DFT results

* BaSc2Se4 (Pnma): r2SCAN calculated energy band gap 1.32 eV